Within HSE06, rhombohedral Pb$_{3}$CdS$_{2}$Se$_{2}$ (space group No. 160) (-4.5% uniaxial strain along [11-20], other dimensions held) is found to have an average distance from each atom to its closest neighbor of 2.859 Å, a shortest Pb–neighbor distance in the first coordination shell of 2.894 Å and a longest center-to-vertex distance in the Pb coordination polyhedron of 3.048 Å.